Computed values

LDA+U+SOC gives CuAgMnSiS<sub>4</sub> (I-4) (remark: doubtful: it includes the strain energy of another functional's geometry) an alloy formation enthalpy from the I-42m parent compounds Cu<sub>2</sub>MnSiS<sub>4</sub> and Ag<sub>2</sub>MnSiS<sub>4</sub> of 0.729 meV per atom.